Simulation summary

compound	symmetry	theory	atomic volume [Å^3/atom]
YbPt$_{5}$	Cm	PET-OMat-S (machine-learned potential)	17.4
FeIr$_{4}$In$_{3}$	P4/mmm	MACE-MPA-0 (machine-learned potential)	16.3